Calculated properties

We ran HSE on TiNbO4(OH) [#62] and found that its computed least direct gap is 4.82 eV and its computed band gap with spin-orbit coupling is 4.64 eV.
We ran r²SCAN on Bi2AmO4I [#123] and found that its quadrupole coupling size (O) is 4.25 MHz, its highest NQR line (O) is 1.16 MHz, its field gradient Vzz (I) is 10.5 ×10²¹ V/m², its field gradient's asymmetry (I) is 0.00, its quadrupole coupling size (I) is 175 MHz and its highest NQR line (I) is 52.6 MHz.
We ran r²SCAN on La6ReO12 [#148] and found that its site moments (Re) is 0.45 μB.
We ran r2SCAN+rVV10 on C6H4CuN6O4 [#12] and found that its electrons per atom (filled shells, N 2p) is 2.8, its band centre from the valence band top (filled shells, N 2p) is -5.39 eV, its electrons per atom (filled shells, H 1s) is 0.7 and its band centre from the valence band top (filled shells, H 1s) is -6.91 eV.
We ran r²SCAN on Mg8RhGa2 [#12] and found that its volume is 19 Å³/atom.
When BaPtZnSn2 [P4/nmm] is calculated with r²SCAN, the plasma frequency is 4.61 eV, the rms Fermi velocity is 7.42 ×10⁵ m/s, the resistivity times mean free path is 17.6 ×10⁻¹⁶ Ω m², the lowest plasma frequency is 3.35 eV, the highest plasma frequency is 5.13 eV and the resistivity times mean free path along best axis is 14.1 ×10⁻¹⁶ Ω m².
When Sc4Bi2O [#139] is calculated with r²SCAN, the reflectance (450 nm) is 38 %, the reflectance (550 nm) is 33 %, the reflectance (633 nm) is 33 % and the reflectance (650 nm) is 34 %.
We ran r²SCAN on ErCo6Ge6 [#191] and found that its mean Bader basin volume (Er) is 13.7 Å³, its mean Bader basin volume (Co) is 11.5 Å³ and its mean Bader basin volume (Ge) is 14.9 Å³.
When Y4SnS2 [#63] is calculated with r2SCAN+rVV10, the mean Bader basin volume (Y) is 18.7 Å³, the mean Bader basin volume (Sn) is 43.7 Å³ and the mean Bader basin volume (S) is 27.6 Å³.
We ran r²SCAN on Dy3SnC [Pm-3m] and found that its field gradient Vzz (Sn) is 0.00 ×10²¹ V/m² and its field gradient Vzz (C) is 0.00 ×10²¹ V/m².
We ran r2SCAN+rVV10 on Li2LaSbSe4 [Imma] and found that its volume is 24 Å³/atom.
We ran HSE on GdMnTeO6 [#15] and found that its computed band gap is 2.9 eV.
When LaAu4Ge2 [P42/mnm] is calculated with r²SCAN, the states at Fermi level with spin-orbit coupling is 0.39 per eV per atom.
When Nb6Zn6N [Fd-3m] is calculated with r²SCAN, the energy of formation is -0.5 eV/atom.
We ran r²SCAN on LuPO4 [#88] and found that its field gradient Vzz (O) is 10.1 ×10²¹ V/m², its field gradient's asymmetry (O) is 0.46, its quadrupole coupling size (O) is 6.27 MHz and its highest NQR line (O) is 1.81 MHz.
When Ga2SnI6 [#146] is calculated with r2SCAN+rVV10 shifted to the HSE06 gap, the computed onset above band gap is 0.09 eV, the onset of direct absorption at 10 per μm is 3.01 eV, the direct absorption at 589 nm is 0.00 per μm and the efficiency of an ideal solar cell 0.5 μm thick by direct absorption is 8.1 %.
We ran r²SCAN on Li2(OH)I [Pnma] and found that its electron mass (along b) is 0.41 m_e, its electron mass (along c) is 0.42 m_e and its electron mass (along a) is 0.46 m_e.
When Ca4RuO6 [#167] is calculated with r²SCAN, the electron mass (in the ab plane) is 5.3 m_e and the electron mass (along c) is 6.8 m_e.
We ran r2SCAN+U on Ag2NiO3 [#164] and found that its states at the Fermi level per eV per atom of its element (Ag 4d) is 0.28, its states at the Fermi level per eV per atom of its element (Ni 3d) is 0.24 and its states at the Fermi level per eV per atom of its element (O 2p) is 0.44.
When Rb2CdU2Te6 [#12] is calculated with r2SCAN+rVV10 shifted to the HSE06 gap, the onset of direct absorption at 10 per μm is 1.89 eV and the efficiency of an ideal solar cell 0.5 μm thick by direct absorption is 24.0 %.
We ran r²SCAN on Ni5CuGa4 [#123] and found that its unscreened plasma energy of free electrons is 6.09 eV, its least unscreened plasma energy over polarisations is 4.96 eV, its lowest plasmon is 16.34 eV, its plasmonic quality −ε1/ε2 at 633 nm is 0.44, its sunlight absorbed by an opaque piece is 38 % and its daylight through a 10 nm film is 38 %.
When PbBi4Te7 [#164] is calculated with r2SCAN+rVV10, the gap slope with pressure is -111 meV/GPa, the computed gap slope with log volume is 3.26 eV, the computed least direct gap slope with log volume is 3.26 eV and the hydrostatic bulk modulus is 29.3 GPa.
When Nb2MoB6 [#191] is calculated with r²SCAN, the states at the Fermi level is 0.32 per eV per atom.
When BaAl2Br8 [#13] is calculated with HSE, the computed least direct gap is 5.51 eV and the computed band gap with spin-orbit coupling is 5.44 eV.